First-principles data

LAK on r2SCAN geometries run on amorphous InGaZnO4 quenched at 270 K/ps, O atom (bonded to 2 In, 1 Ga and 1 Zn; 2.62 Å from the defect) at an O vacancy holding one H (charge -1; as H on metal; the missing O was bonded to 2 In and 1 Zn; nearest metals In at 1.9 Å, In at 2.0 Å, In at 2.6 Å, Ga at 3.2 Å and Ga at 3.3 Å) (remark: such values missed their lab check; a learned potential made the glass; metals trap two of the electrons, and in HSE06 such forms are almost never as stable as charge +1; includes a lasting rearrangement of the glass) finished: nuclear quadrupole coupling constant C_Q of ¹⁷O = 2.76 MHz
PBE0-D3(BJ)/SMD//B3LYP-D4 with no outer waters run on aqueous conversion of [Hf(NO2)(OH)3(H2O)2] (distorted octahedral, singlet, ligand bound by 1 O) to [Hf(NO2)(OH)3(H2O)] (octahedral, singlet, ligand bound by 2 O), balanced by liquid water; ligand, in any protonation state: nitrite (remark: not checked against measurements) finished: change in standard Gibbs free energy at 25 °C = 5.9 kJ mol⁻¹
B2GP-PLYP-D3(BJ)//ωB97X-D3(BJ) run on gas-phase dissociative ionization e⁻ + ZnMe(tBu) → Zn(tBu)⁺ + CH3 + 2 e⁻ (remark: not checked against measurements) finished: thermochemical threshold at 0 K = 9.40 eV
GGA-PBEsol run on pristine Si(001)(2×1), band of the rock of PH2 bonded to Si (one mode per cell) at the reacting site after the step PH3(g) → PH2* + H* (at the two atoms of one dimer (bare Si and bare Si)), cell area 2.4 nm² (remark: the product may have lower forms) finished: ν̃_harm = 663 1/cm
DD-PBE0 on HSE06 geometries run on β-Si3N4 (P63/m), N on Si's site, charge +2, spin 1/2, about Cs symmetry, nucleus: Si with 4 N at 1.72 to 1.73 Å, 1.72 Å from the atom with the most spin, the lower in isotropic coupling's size of 2 such finished: ∫(ρ↑ − ρ↓) dV over the atom's Voronoi cell = 0.011 electrons
rev-vdW-DF2//r2SCAN+rVV10 run on otherwise H-covered (000-1) surface of 4H-SiC, reaction SiCl2(g) + CH3* → CH2(SiHCl2)* (insertion in a surface bond) at a surface C atom, neighbouring C capped by H, 0.98 nm² simulation cell (remark: not checked against measurements) finished: adsorption energy before reaction, E(adsorbed) − E(separated) = -0.32 eV, product energy referenced to the separated reactants = -1.31 eV
r2SCAN-D4//ωB97X-D3(BJ) run on gaseous YCl3(SMe2), name: trichloro(dimethyl sulfide)yttrium (remark: not checked against measurements; not a one-electron transition, so may not be a spectrum's first strong band) finished: anion vertical detachment energy (anion consists of loosely bound fragments) = 4.54 eV
r2SCAN+rVV10 run on calcium- and zirconium-codoped wurtzite AlN, with 8.33% and 8.33% of cation sites occupied, respectively, (0001) film, εxx = εyy = +3%, single SQS cell (Al40Ca4Zr4N48) (remark: not checked against measurements) finished: lattice constant a = 3.303 angstrom, c-axis length = 4.916 angstrom
B2GP-PLYP-D3(BJ)//ωB97X-D3(BJ) run on gas-phase dissociation imidazole → C3H3N2 (SMILES C1=CN=C[N]1) + H (remark: not checked against measurements) finished: BDE(0 K) = 4.08 eV
optB88-vdW//r2SCAN+rVV10 run on bare (0001) face of ruthenium, reaction HfCl4 → HfCl3* + Cl* at a full inhibitor layer of 2,2,6,6-tetramethyl-3,5-heptanedione (enol) (bound by Hthd → C11H19O2* + ½ H2; 1.9 per nm²), 1.57 nm² supercell (remark: not checked against measurements; a higher saddle may lie on the way; other bonds change too; the inhibitors move aside, over an unknown barrier) finished: TS energy relative to separated reactants = -2.37 eV, ΔETS, inhibited minus uninhibited surface, each at its best site = -0.13 eV
HSE run on B3 AlSb, C-on-Al substitution, Δμi = 0 for all elements, relative to the elemental phases (remark: not checked against measurements) finished: midgap formation energy = 5.09 eV, favored charge state for the Fermi level at the gap center = 0.00 e, defect formation energy ΔHD,q (q = +1, EF = EV) = 4.36 eV, defect formation energy ΔHD,q (q = 0, EF = EV) = 5.09 eV, defect formation energy ΔHD,q (q = -1, EF = EV) = 6.19 eV
r2SCAN on r2SCAN+rVV10 geometries run on w-Al0.500Sc0.250Ga0.250N with a 180° domain wall on (10-10), inversion boundary IDB* with zigzag structure, one sample of random alloy disorder on 216 sites (remark: not checked against measurements) finished: domain wall energy = 204 mJ/m², average barrier to domain-wall displacement by one step with the wall constrained to stay planar = 388 mJ/m²